Computed values

Nb3Te0.5Sn0.5 (Pm-3n), statistically disordered mixed crystal by DFT-r2SCAN -> average volume per atom 18.4 Å³ per atom